First-principles data

| Compound | Space group | Case | Functional | Remark | Result |
|---|---|---|---|---|---|
| SrGaSiH | P3m1 | (0001) in-plane biaxial strain of +3.6%, no out-of-plane cell relaxation | PET-OMat-S (machine-learned potential) | - | energy relative to the unstrained cell 23.32 meV/atom; mean in-plane stress, positive in tension 5.030 GPa |
| Ta | Im3̄m | -1% biaxial strain parallel to (001) | CHGNet 0.3.0 (machine-learned potential) | - | energy relative to the unstrained cell 1.284 meV/atom; mean in-plane stress, positive in tension -1.142 GPa |
| rock-salt PbTe | Fm-3m | +0.5% biaxial strain in the (001) plane | PET-OMat-S (machine-learned potential) | - | energy relative to the unstrained cell 0.546 meV/atom; mean in-plane stress, positive in tension 0.485 GPa |
| cubic BAs | F-43m | +2.4% biaxial strain in the (110) plane | MACE-MPA-0 (machine-learned potential) | - | energy relative to the unstrained cell 15.66 meV/atom; mean in-plane stress, positive in tension 7.453 GPa |
| rock-salt ScS | Fm-3m | +2% biaxial strain in the (111) plane | PET-MAD-S 1.6 (machine-learned potential) | - | energy relative to the unstrained cell 7.066 meV/atom; mean in-plane stress, positive in tension 3.103 GPa |
| Sr2ZnN2 | I4/mmm | +2.25% biaxial strain in the (001) plane | PET-MAD-S 1.6 (machine-learned potential) | - | energy relative to the unstrained cell 7.900 meV/atom; mean in-plane stress, positive in tension 2.812 GPa |
| rhombohedral Al₄C₃ | R3̄m | +2.4% strain applied along the [0001] axis | PET-MAD-S 1.6 (machine-learned potential) | - | energy relative to the unstrained cell 6.777 meV/atom; uniaxial stress, positive in tension 7.653 GPa |
| 4H-Ag | P6₃/mmc | (0001) in-plane biaxial strain of -4.5%, no out-of-plane cell relaxation | PBE | doubtful | energy relative to the unstrained cell 59.81 meV/atom |
| ScAl2N3 | P3m1 | +2% uniaxial strain along [0001] | PBE | - | energy relative to the unstrained cell 4.805 meV/atom; uniaxial stress, positive in tension 6.443 GPa |
| Al₂BP₃ | I4̄m2 | +1% strain along [100], no Poisson relaxation | PET-OMat-S (machine-learned potential) | - | energy relative to the unstrained cell 0.938 meV/atom; uniaxial stress, positive in tension 1.740 GPa |
| rock-salt ZrN | Fm-3m | +1.2% biaxial strain in the (001) plane | PET-OMAD-S (machine-learned potential) | - | energy relative to the unstrained cell 5.898 meV/atom; mean in-plane stress, positive in tension 6.496 GPa |
| cubic ReO₃ | - | -2.4% biaxial strain parallel to (001) | PET-OMat-S (machine-learned potential) | - | energy relative to the unstrained cell 33.83 meV/atom; mean in-plane stress, positive in tension -17.68 GPa |
| sphalerite (ZnS) | - | +2.4% biaxial strain parallel to (001) | PBE | - | energy relative to the unstrained cell 5.666 meV/atom; mean in-plane stress, positive in tension 1.985 GPa |
| HfSiC₂ | P3m1 | (0001) in-plane biaxial strain of +1.6%, no out-of-plane cell relaxation | SevenNet-l3i5+D3(BJ) (machine-learned potential) | - | energy relative to the unstrained cell 7.161 meV/atom; mean in-plane stress, positive in tension 5.212 GPa |
| 3R-AgInO₂ | - | +1.5% biaxial strain parallel to (0001) | vdW-DF-cx | - | energy relative to the unstrained cell 3.768 meV/atom; mean in-plane stress, positive in tension 2.579 GPa |
| cubic CdS | F4̄3m | +1.2% strain applied along the [111] axis | PET-OMat-S+D3(BJ) (machine-learned potential) | - | energy relative to the unstrained cell 0.791 meV/atom; uniaxial stress, positive in tension 0.831 GPa |